DFT results

Calculations on Ba2SnO4(001) [I4/mmm] covered by NbIr3(100) [Pm-3m] with r2SCAN+rVV10 with HSE06 band edges (remark: this method failed a lab check: a barrier's change between two metals on one substrate) yield an electron barrier of 0.29 eV and a hole barrier of 4.13 eV.

Calculations on Y3In on amorphous HfO2 with r²SCAN (remark: a learned potential made the glass) yield a work function of the parted electrode of 2.993 eV.

With r2SCAN+rVV10, we obtain for bilayer CdBr2 a work of separation of 0.188 J/m², a shear stiffness of 9.9 GPa/nm and a gap between the layers' outermost nuclei of 3.178 Å.

Calculations on TiSi on AlSb(001) with r2SCAN with HSE06 band edges (remark: this method failed a lab check: a barrier's change between two contacts on one III–V crystal; this method failed a lab check: a barrier's change between two nitrides or other such compounds on Si or Ge) yield an electron barrier of 0.84 eV and a hole barrier of 0.73 eV.

With r2SCAN+rVV10, we obtain for RbDyO2(0001) [R-3m] grown on AgCoO2(0001) [P6_3/mmc] a work of separation of 1.60 J/m², a shortest distance across of 2.20 Å and an interface dipole of -5.62 eV.

With r2SCAN+rVV10, we obtain for ZnGa2S4(100) [I-4] grown on AlSb(110) [F-43m] a work of separation of 0.57 J/m², a shortest distance across of 2.24 Å and an interface dipole of 1.30 eV.

Calculations on TiPt8 on ZnTe(001) with r²SCAN yield an interface energy of 0.80 J/m².

Calculations on Sb(0001) [R-3m] grown on GeTe(11-20) [R3m] with r2SCAN+rVV10 yield a shortest distance across of 3.25 Å and an interface dipole of -0.22 eV.